Simulation summary

| crystal | space group | method | net magnetization [μ_B/atom] |
|---|---|---|---|
| PtTlPb | F4̄3m | r2SCAN | 0.0 |
| potassium trichloride | Pbca | r²SCAN+rVV10 | 0.0 |
| Mn3GaB | Pm-3m | r2SCAN | 1.9 |
| Li₂CuPb | F4̄3m | r2SCAN | 0.0 |